Formula  Space group  Case  Theory  Remark  Result
Ti6CoCu  I4/mmm  (100) surface, 4.2 Å film  r2SCAN+rVV10  -  near-Fermi-level density of states (DOS, window half-width ≈ 0.2 eV) 1.125 states/eV per atom
LaCaSe₂(001) surface  I4₁/amd, tetragonal  14.8 Å thick  HSE06  doubtful: the k-mesh, or the interpolation on it, may be too coarse  near-Fermi-level density of states (DOS, window half-width ≈ 0.2 eV) 0.265 states/eV per atom
ZnNi₂Mo(110) surface  P4/mmm, tetragonal  11.1 Å thick  PBEsol  -  near-Fermi-level density of states (DOS, window half-width ≈ 0.2 eV) 0.728 states/eV per atom
CuZnTe2  P3m1  (11-20) surface, 4.1 Å film  HSEsol  -  near-Fermi-level density of states (DOS, window half-width ≈ 0.2 eV) 0.278 states/eV per atom
Cu₃Sr(112̄0) surface  R3̄m, rhombohedral  4.2 Å thick  PBEsol  -  near-Fermi-level density of states (DOS, window half-width ≈ 0.2 eV) 0.408 states/eV per atom
AlNi₇(100) surface  I4/mmm, tetragonal  7.0 Å thick  PBEsol  -  near-Fermi-level density of states (DOS, window half-width ≈ 0.2 eV) 1.495 states/eV per atom; DOS spin polarization near EF -64.59 %; maximum spin magnetic moment on a single atom 0.633 μ_B
Pd2Ni3GeSi3  Amm2  (010) surface, 16.1 Å film  r2SCAN  -  near-Fermi-level density of states (DOS, window half-width ≈ 0.2 eV) 0.466 states/eV per atom
SrIrGe3  I4mm  -  SG4  -  near-Fermi-level density of states (DOS, window half-width ≈ 0.2 eV) 0.343 states/eV per atom
NiPtFe₂(100) surface  I4̄m2, tetragonal  3.7 Å thick  PBEsol  -  near-Fermi-level density of states (DOS, window half-width ≈ 0.2 eV) 1.080 states/eV per atom; DOS spin polarization near EF -57.37 %; maximum spin magnetic moment on a single atom 2.998 μ_B
body-centered cubic strontium(111) surface  -  8.1 Å thick  PBEsol  -  near-Fermi-level density of states (DOS, window half-width ≈ 0.2 eV) 1.628 states/eV per atom
Ga₅InMg₆(010) surface  C2/m, monoclinic  19.3 Å thick  LDA  -  near-Fermi-level density of states (DOS, window half-width ≈ 0.2 eV) 0.418 states/eV per atom
Zr2InN  R-3m  -  vdW-DF3-opt2  -  near-Fermi-level density of states (DOS, window half-width ≈ 0.2 eV) 0.443 states/eV per atom; mean magnitude of the group velocity on the Fermi surface 3.705 10⁵ m/s
Hf₃Se  Cmcm, orthorhombic  -  AM05  -  near-Fermi-level density of states (DOS, window half-width ≈ 0.2 eV) 0.625 states/eV per atom
Ga₂Pt₂Ca(100) surface  P4/nmm, tetragonal  8.2 Å thick  r2SCAN+rVV10  -  near-Fermi-level density of states (DOS, window half-width ≈ 0.2 eV) 0.431 states/eV per atom
CaSc4Ni5  P4/mmm  (101) surface, 12.4 Å film  PBEsol  -  near-Fermi-level density of states (DOS, window half-width ≈ 0.2 eV) 0.733 states/eV per atom
YPt2Cu  I4/mmm  (100) surface, 6.1 Å film  r2SCAN+SOC  doubtful  near-Fermi-level density of states (DOS, window half-width ≈ 0.2 eV) 0.481 states/eV per atom